First-principles data

According to r2SCAN+rVV10, KLiY2Ge2S6 (R-3) has a calculated band gap of 1.60 eV.
At the DFT-r2SCAN level, a tetragonal Ti2Os4SnGe(113) slab (P4/mmm) shows a surface energy of 2.51 J/m².
At the DFT-r2SCAN level, an orthorhombic ScVO3(101) slab (Ibca) shows a surface energy of 1.40 J/m².
According to r2SCAN+U, monoclinic copper metavanadate (C2/c) has a volume of 13.1 Å³ per atom.
At the DFT-r2SCAN level, LiCa2AlAs2Se (P2/m) shows a bulk modulus of 54 GPa.
At the DFT-r2SCAN level, monoclinic HfZr3Sn4O12 (Pc) shows a density of 6.55 g/cm³, an energy above competing phases of 123 meV/atom and a cohesive energy of 6.22 eV/atom.
At the DFT-r2SCAN level, Tl2Si2O7 (C2/m) shows a net magnetic moment of 0.00 μB per atom.
At the DFT-r2SCAN level, the (113) surface of Ti2GeSi3 (Amm2) shows an adsorption energy of H by r2SCAN of -0.32 eV, an adsorption energy of CO by r2SCAN of -1.36 eV and an adsorption energy of H less that of CO by r2SCAN of 1.04 eV.
At the DFT-HSE06 level, SrCrN2 (P21/c) shows a calculated least direct gap of 1.25 eV.
At the DFT-r2SCAN level, orthorhombic sulfur dioxide (Aea2) shows a shear modulus of 5 GPa and a Young's modulus of 12 GPa.
At the r2SCAN+rVV10 level, triclinic Na8Ti8S31 (P1) shows a volume of 20.9 Å³ per atom.
According to r2SCAN+U, trigonal CuCo2O4H (P321) has a share of the equilibrium shape on its main form of face of 54 % and an elongation of the equilibrium shape of 1.
In the lab, NaSbSe2 (Fm-3m) shows a band gap of 1.3 eV (298 K, approximate). According to DD-r2SCANH with spin-orbit coupling, NaSbSe2 (R-3m) has a calculated band gap of 1.20 eV.
At the optB86b-vdW level, tetragonal KMgAs (P4/nmm) shows a formation energy of -0.75 eV per atom.
According to r2SCAN+rVV10, the (201) surface of LiGdHg7Zn7Se8S8 (Cm) has a surface energy of 0.55 J/m².
At the r2SCAN+U level, a neutral missing oxygen atom in tetragonal SrY2Co2Si3O12 (I4_1/acd) shows a change of the net moment by a vacancy of 0.00 μB.